Simulation summary

| formula | space group | theory | remark | result |
|---|---|---|---|---|
| Ti4AuAlC2 | P-6m2 | r2SCAN | - | ratio of absorption cross-section to particle volume for a small sphere suspended in water at wavelengths of 400 to 700 nm 14 μm²/μm³; ratio of absorption cross-section to particle volume for a small sphere suspended in water at wavelengths of 700 to 1350 nm 5.8 μm²/μm³ |
| hexagonal Ca2Mg3Ag | No. 194 | r2SCAN | - | Mg quadrupolar coupling magnitude 0.954 MHz; max. NQR freq. (Mg) 0.265 MHz |
| tetragonal La2Ni4ZnSb3 | No. 115 | r2SCAN | - | La 5d orbital occupancy per atom 2.4; E_F-referenced center of mass of the occupied La 5d partial DOS -2.57 eV; La 4f orbital occupancy per atom 0.2; E_F-referenced center of mass of the occupied La 4f partial DOS -1.81 eV; Ni 3d orbital occupancy per atom 9.0; E_F-referenced center of mass of the occupied Ni 3d partial DOS -1.78 eV |
| triclinic C6H12N6O9Pb | No. 2 | r2SCAN+rVV10 | - | O 2p orbital occupancy per atom 4.6; occupied O 2p band center relative to the valence band maximum -3.38 eV; N 2p orbital occupancy per atom 3.2; occupied N 2p band center relative to the valence band maximum -5.97 eV; H 1s orbital occupancy per atom 0.6; occupied H 1s band center relative to the valence band maximum -6.63 eV |
| monoclinic La2Ti3O9 | No. 12 | r2SCAN shifted to the HSE06 gap | - | n_∞ 2.27; electronic dielectric constant 5.14; 589 nm refractive index 2.35; optical anisotropy Δn in the long-wavelength limit 0.006; Δn(589 nm) 0.008; Abbe value 21 |
| trigonal TiTaMoO6 | No. 163 | HSE06 | - | calculated band gap 2.41 eV |
| Mg3In2Ga2 | C2/m | r2SCAN | - | plasma energy 6.66 eV; root mean square (RMS) electron velocity on the Fermi surface 10.1 ×10⁵ m/s; resistivity–mean free path product (ρλ) 12.0 ×10⁻¹⁶ Ω m²; lowest Drude plasma frequency 4.99 eV; ħω_p (max) 7.40 eV; ρλ product along the best axis 9.82 ×10⁻¹⁶ Ω m² |
| MnTaTe5 | Cmcm | r2SCAN+rVV10 | - | modulus of the Mn atomic spin moment with SO coupling 3.56 μB |
| monoclinic PbGa2UBr8 | No. 10 | r2SCAN+U | - | Pb 6s orbital occupancy per atom 2.0; occupied Pb 6s band center relative to the valence band maximum -7.24 eV; Pb 6p orbital occupancy per atom 1.3; Ga 4s orbital occupancy per atom 1.9; occupied Ga 4s band center relative to the valence band maximum -2.99 eV; Ga 4p orbital occupancy per atom 0.9 |
| rhombohedral In6Ga8Sn | No. 148 | r2SCAN | - | formation enthalpy 0.08 eV per atom |
| tetragonal Ba2Au3Ga4Bi | No. 115 | r2SCAN | - | plasma energy 3.30 eV; root mean square (RMS) electron velocity on the Fermi surface 5.49 ×10⁵ m/s; resistivity–mean free path product (ρλ) 26.0 ×10⁻¹⁶ Ω m²; lowest Drude plasma frequency 1.78 eV; ħω_p (max) 3.84 eV; ρλ product along the best axis 19.6 ×10⁻¹⁶ Ω m² |
| monoclinic La6AgN3 | No. 11 | r2SCAN+rVV10 | - | ⟨q_Bader⟩(Ag) -1.52 e; ⟨q_Bader⟩(La) 1.15 e; ⟨q_Bader⟩(N) -1.79 e |
| tetragonal CoRu2Ga3 | No. 123 | r2SCAN | metallic, and in good metals electrons carry most of the heat | Pugh's ratio B/G 2.02; longitudinal speed of sound 5.75 km s⁻¹; shear wave velocity 3.14 km s⁻¹; average sound velocity 3.50 km s⁻¹; Θ_D 444 K; κ_ph,min 1.2 W/(m·K) |
| orthorhombic VNi2B4 | No. 71 | r2SCAN | - | Ni quadrupolar coupling magnitude 14.4 MHz; max. NQR freq. (Ni) 7.70 MHz |
| CsLiZrCl6 | P-31c | r2SCAN+rVV10 | - | ⟨q_Bader⟩(Cs) 0.90 e; ⟨q_Bader⟩(Li) 0.91 e; ⟨q_Bader⟩(Zr) 2.47 e; ⟨q_Bader⟩(Cl) -0.71 e |
| LaPd2As2 | I4/mmm | r2SCAN | - | As 4s orbital occupancy per atom 1.6; E_F-referenced center of mass of the occupied As 4s partial DOS -11.80 eV; As 4p orbital occupancy per atom 3.5; E_F-referenced center of mass of the occupied As 4p partial DOS -4.18 eV |